Computed values

Compound	Symmetry	Method	Result
Se<sub>6</sub>Tl<sub>2</sub>U<sub>2</sub>Zr	#12	r²SCAN+rVV10	Tl-site V<sub>zz</sub> -5.50 ×10²¹ V/m²; η of the EFG at Tl 0.08; Zr-site V<sub>zz</sub> -1.30 ×10²¹ V/m²; η of the EFG at Zr 0.37; magnitude of the Zr quadrupole coupling constant 5.52 MHz; highest Zr NQR frequency 1.61 MHz
SrNi2Sb2	P4/nmm	r2SCAN meta-GGA	Sr-site V<sub>zz</sub> 1.19 ×10²¹ V/m²; η of the EFG at Sr 0.00; magnitude of the Sr quadrupole coupling constant 8.81 MHz; highest Sr NQR frequency 1.47 MHz
Au<sub>3</sub>Ba<sub>4</sub>Sr	#9	r2SCAN meta-GGA	Sr-site V<sub>zz</sub> 4.20 ×10²¹ V/m²; η of the EFG at Sr 0.95; magnitude of the Sr quadrupole coupling constant 31.0 MHz; highest Sr NQR frequency 4.77 MHz
O<sub>12</sub>V<sub>2</sub>Y<sub>5</sub>	#12	r²SCAN+U	V-site V<sub>zz</sub> -3.14 ×10²¹ V/m²; η of the EFG at V 0.21; magnitude of the V quadrupole coupling constant 3.95 MHz; highest V NQR frequency 0.842 MHz
HgSn2I4	R-3m	r²SCAN+rVV10	Sn-site V<sub>zz</sub> 0.73 ×10²¹ V/m²; η of the EFG at Sn 0.00
C<sub>11</sub>H<sub>15</sub>BO<sub>3</sub>	#2	r²SCAN+rVV10	B-site V<sub>zz</sub> 2.95 ×10²¹ V/m²; η of the EFG at B 0.24; magnitude of the B quadrupole coupling constant 2.90 MHz; highest B NQR frequency 1.46 MHz
CuK<sub>4</sub>O<sub>2</sub>RbSe	#123	r²SCAN+rVV10	Rb-site V<sub>zz</sub> -9.02 ×10²¹ V/m²; η of the EFG at Rb 0.00; magnitude of the Rb quadrupole coupling constant 29.1 MHz; highest Rb NQR frequency 14.6 MHz; K-site V<sub>zz</sub> -5.71 ×10²¹ V/m²; η of the EFG at K 0.09
PPd<sub>8</sub>Te<sub>2</sub>	#12	r2SCAN meta-GGA	P-site V<sub>zz</sub> 4.37 ×10²¹ V/m²; η of the EFG at P 0.24; Te-site V<sub>zz</sub> -2.54 ×10²¹ V/m²; η of the EFG at Te 0.72
NbCuGeSi	P4/nmm	r2SCAN meta-GGA	Nb-site V<sub>zz</sub> -1.89 ×10²¹ V/m²; η of the EFG at Nb 0.00; magnitude of the Nb quadrupole coupling constant 14.6 MHz; highest Nb NQR frequency 2.44 MHz; Cu-site V<sub>zz</sub> 1.45 ×10²¹ V/m²; η of the EFG at Cu 0.00
AcAlWO6	P-31c	r2SCAN meta-GGA	Al-site V<sub>zz</sub> -0.43 ×10²¹ V/m²; η of the EFG at Al 0.00; magnitude of the Al quadrupole coupling constant 1.52 MHz; highest Al NQR frequency 0.455 MHz; Ac-site V<sub>zz</sub> -17.9 ×10²¹ V/m²; η of the EFG at Ac 0.00
AuInS<sub>2</sub>	#194	r2SCAN meta-GGA	In-site V<sub>zz</sub> 2.34 ×10²¹ V/m²; η of the EFG at In 0.00; magnitude of the In quadrupole coupling constant 43.7 MHz; highest In NQR frequency 7.28 MHz; S-site V<sub>zz</sub> 4.25 ×10²¹ V/m²; η of the EFG at S 0.00
SrY2Al9	R-3m	r2SCAN meta-GGA	Sr-site V<sub>zz</sub> 0.39 ×10²¹ V/m²; η of the EFG at Sr 0.00; magnitude of the Sr quadrupole coupling constant 2.86 MHz; highest Sr NQR frequency 0.477 MHz; Y-site V<sub>zz</sub> 2.44 ×10²¹ V/m²; η of the EFG at Y 0.00
C<sub>3</sub>Ge<sub>3</sub>Sc<sub>2</sub>V<sub>4</sub>	#15	r2SCAN meta-GGA	Sc-site V<sub>zz</sub> 0.87 ×10²¹ V/m²; η of the EFG at Sc 0.97; magnitude of the Sc quadrupole coupling constant 4.62 MHz; highest Sc NQR frequency 0.891 MHz
CoNiCu	P4/nmm	r2SCAN meta-GGA	Co-site V<sub>zz</sub> 1.19 ×10²¹ V/m²; η of the EFG at Co 0.00; magnitude of the Co quadrupole coupling constant 12.0 MHz; highest Co NQR frequency 2.58 MHz; Ni-site V<sub>zz</sub> -0.59 ×10²¹ V/m²; η of the EFG at Ni 0.00
PaOBr	R-3m	r²SCAN+rVV10	O-site V<sub>zz</sub> 1.69 ×10²¹ V/m²; η of the EFG at O 0.05; magnitude of the O quadrupole coupling constant 1.05 MHz; highest O NQR frequency 0.315 MHz; Br-site V<sub>zz</sub> 3.45 ×10²¹ V/m²; η of the EFG at Br 0.07
Br<sub>2</sub>F<sub>4</sub>KSb	#84	r2SCAN meta-GGA	F-site V<sub>zz</sub> 15.3 ×10²¹ V/m²; η of the EFG at F 0.01